| formula | space group | case | functional | density of states within about 0.2 eV of the Fermi energy [states/eV per atom] |
|---|---|---|---|---|
| Lu2WTe6 | R-3 | at 1.5 GPa | RPBE | 0.578 |